crystal	space group	functional	remark	bulk modulus K [GPa]
tetragonal Ag-Co-Al compound Ag<sub>2</sub>CoAl<sub>3</sub>	No. 123	PET-OMat-S (machine-learned potential)	-	102
NaCuZnSnSe4	I-4	DFT (PBEsol)	-	48
orthorhombic Ag-Cu-Al compound AgCu<sub>3</sub>Al<sub>4</sub>	No. 65	DFT (PBEsol)	-	116
monoclinic Ag<sub>2</sub>Al<sub>2</sub>S<sub>3</sub>Se	No. 5	DFT (PBEsol)	-	70
orthorhombic Ni-Cu-Al compound NiCuAl	No. 74	DFT (PBEsol)	-	149
tetragonal SSe<sub>4</sub>Zn<sub>5</sub>	No. 119	Stillinger-Weber (force field)	-	70
Mn2FeAl	F-43m	PET-OMat-S (machine-learned potential)	-	124
tetragonal Ba-Au-Ga compound BaAu<sub>2</sub>Ga<sub>2</sub>	No. 139	SevenNet-0 (machine-learned potential)	-	59
cubic CuTiF<sub>6</sub> (copper titanium fluoride)	No. 225	DFT (PBEsol)	-	94
tetragonal LiPtH (lithium platinum hydride)	No. 123	BEEF-vdW	-	96
Ge8Si7C	R3m	PET-OMAD-S (machine-learned potential)	-	81
rhombohedral ILiMgSe	No. 160	PET-OMat-S (machine-learned potential)	-	28
BaGeS2	Pm	PET-MAD-S 1.6 (machine-learned potential)	-	42
monoclinic SSb<sub>2</sub>SeTe	No. 9	DFT (PBEsol)	-	16
PtSi2	Fm-3m	r2SCAN meta-GGA	-	169
trigonal C<sub>3</sub>Si<sub>2</sub>V	No. 156	DFT (PBEsol)	-	211
AlW2C2	Immm	SevenNet-l3i5 (machine-learned potential)	doubtful: it relaxed to a cell whose proportions differ from the given one's by over 8%	246
Li2Tl2STe2Se	C2, #5	MACE-MPA-0+D3(BJ) (machine-learned potential)	-	31
monoclinic P<sub>3</sub>SbSn<sub>2</sub>Zn<sub>2</sub>	No. 5	DFT (PBEsol)	-	65
cubic Ti-V-Mo-Co compound TiVMoCo	No. 216	SG4	-	214
hexagonal Ti-Au-Zn compound TiAuZn<sub>4</sub>	No. 191	SevenNet-0 (machine-learned potential)	-	127
rhombohedral Cd<sub>3</sub>HgS<sub>3</sub>Se	No. 160	PET-OMAD-S (machine-learned potential)	-	57
tetragonal Ta-Ni compound TaNi	No. 129	PET-OMat-S (machine-learned potential)	-	204
tetragonal Sc-Zr-In compound ScZrIn	No. 107	HSE06 hybrid DFT	-	83